{"formula": "As2 Be2 Ca1", "sg": "P-3m1", "xc": "HSE06", "theoretical largest gap near EF [eV]": 1.287, "theoretical HOMO-LUMO energy gap ΔEHL [eV]": 1.287}
{"formula": "Ba2 S4 Sn1", "sg": "P21/c", "xc": "HSE06@PBE", "theoretical largest gap near EF [eV]": 2.836, "theoretical HOMO-LUMO energy gap ΔEHL [eV]": 2.836}
{"formula": "Al1 As6 Ga4 Sc1", "sg": "Cm", "case": "neutral vacancy on the arsenic sublattice (V_As) (site 4 of 6), 36 atoms per supercell", "xc": "PBE", "theoretical largest gap near EF [eV]": 0.259, "theoretical HOMO-LUMO energy gap ΔEHL [eV]": 0.000}
{"formula": "Ge1 Hf1 O8 Si2", "sg": "Pmm2", "case": "neutral vacancy on the oxygen sublattice (V_O) (site 4 of 8), 24 atoms per supercell", "xc": "revPBE", "theoretical largest gap near EF [eV]": 2.077, "theoretical HOMO-LUMO energy gap ΔEHL [eV]": 2.077}